Calculated properties

| crystal | symmetry | functional | remark | harmonic average of the effective mass of holes over crystal directions [m_0] |
|---|---|---|---|---|
| HgCN2 (mercuric cyanamide) | R-3m, No. 166 | DFT (PBEsol) | doubtful | 0.656 |
| K2CAs2 | C2/m | r2SCAN meta-GGA | - | 1.256 |